Simulation summary

We ran LC-ωPBE-D3(BJ)/SMD//B3LYP-D4 on Si–N bond cleavage in Si(CH2SiH3)(OH)2-NHSiH3 (SiCN cluster model) by HF with HCl in aqueous solution (microsolvated by 3 additional H2O, c(preassociated etchant) = 1 mol/L, associative path) (remark: this method missed its lab check; ωB97M-V's Si-N barriers are far below those from measured etch rates) and found that its ΔG‡(25 °C, largest rise from reactants or any earlier minimum) is 27.3 kJ/mol and its log10 of the per-bond transition state theory rate in s⁻¹ at 25 °C with 1 M preformed etchant complex is 8.0.

When the aqueous oxidation of the Si-H bond of Si(SiH3)(OH)2-H (a cluster model of silicon) by H2O2 with HF (3 extra waters included explicitly, relative to the preassociated etchant at 1 M, multistep oxidation path) is calculated with LC-ωPBE-D3(BJ)/SMD//B3LYP-D4 (remark: this method missed its lab check), the ΔG‡(25 °C, largest rise from reactants or any earlier minimum) is 131.5 kJ/mol and the log10 of the per-bond transition state theory rate in s⁻¹ at 25 °C with 1 M preformed etchant complex is -10.3.

We ran r2SCAN-D4/SMD//B3LYP-D4 on the silicon nitride wet-etch step in which two HF molecules cleave the Si-N bond of the model cluster Si(NH2)F2-NHSiH3 in water (microsolvated by 3 additional H2O, c(preassociated etchant) = 1 mol/L, associative path) (remark: this method missed its lab check; probably overstates the barrier, as another protonated group would leave first; rough, as its top isn't a saddle; ωB97M-V's Si-N barriers are far below those from measured etch rates) and found that its ΔG‡(25 °C, largest rise from reactants or any earlier minimum) is 50.4 kJ/mol and its log10 of the per-bond transition state theory rate in s⁻¹ at 25 °C with 1 M preformed etchant complex is 4.0.

We ran ωB97M-V/SMD//B3LYP-D4 on Hf-O bond breaking by HF2⁻(aq) in HfO2 modeled as a HfF3-OHf(OH)3 cluster (3 additional explicit waters, etchant concentration 1 mol L⁻¹, via initial coordination of the entering ligand to the metal, not the lowest route located) (remark: this method missed its lab check; the metal has fewer neighbors than in many solids, so may react far more easily than its film; the metal may hold too few waters; ωB97M-V's barriers on metals are below measured ones; forms with a further bridge, which can be much lower, were left out) and found that its ΔG‡(25 °C, largest rise from reactants or any earlier minimum) is 56.4 kJ/mol.

When the aqueous cleavage of the Ta-N bond of TaO(OH)2-NHTaO(OH)2 (a cluster model of the oxidised surface of a nitride of Ta) by acid hydrolysis with H3O⁺ (3 further explicit waters, etchant at 1 mol/L, hydrolysis) is calculated with PBE0-D3(BJ)/SMD//B3LYP-D4 (remark: this method missed its lab check; the metal has fewer neighbors than in many solids, so may react far more easily than its film; the metal may hold too few waters; ωB97M-V's barriers on metals are below measured ones; forms with a further bridge, which can be much lower, were left out), the ΔG‡(25 °C, largest rise from reactants or any earlier minimum) is 45.1 kJ/mol and the log10 of the pseudo-first-order Eyring rate constant per bond in s⁻¹ at 25 °C and 1 mol/L etchant is 4.9.

When the aqueous cleavage of the Si-Si bond of SiH(OSiH3)(SiH3)-SiH3 (a cluster model of silicon's native oxide) by water (helped by H3PO4) (explicit solvation by 3 further H2O, 1 mol dm⁻³ etchant, associative mechanism as an alternative to the lowest route found) is calculated with ωB97M-V/C-PCM//B3LYP-D4 (remark: this method missed its lab check), the ΔG‡(25 °C, largest rise from reactants or any earlier minimum) is 139.1 kJ/mol.

We ran r2SCAN-D4/SMD//B3LYP-D4 on the aqueous oxidation of the Si-H bond of an edge Si(OH)-H group on an H-capped ten-atom silicon cage modelling the Si(100) face, by H2O2 with HCl (3 extra waters included explicitly, relative to the preassociated etchant at 1 M, multistep oxidation path) (remark: this method missed its lab check) and found that its ΔG‡(25 °C, largest rise from reactants or any earlier minimum) is 77.5 kJ/mol and its log10 of the per-bond transition state theory rate in s⁻¹ at 25 °C with 1 M preformed etchant complex is -0.8.

We ran LC-ωPBE-D3(BJ)/SMD//B3LYP-D4 on the aqueous cleavage of the Zr-O bond of Zr(OH)3-OZr(OH)3 (a cluster model of ZrO2) by acid hydrolysis with H3O⁺ (6 further explicit waters, etchant at 1 mol/L, hydrolysis) (remark: this method missed its lab check; the metal has fewer neighbors than in many solids, so may react far more easily than its film; the metal may hold too few waters; ωB97M-V's barriers on metals are below measured ones; forms with a further bridge, which can be much lower, were left out) and found that its ΔG‡(25 °C, largest rise from reactants or any earlier minimum) is 65.6 kJ/mol and its log10 of the pseudo-first-order Eyring rate constant per bond in s⁻¹ at 25 °C and 1 mol/L etchant is 1.3.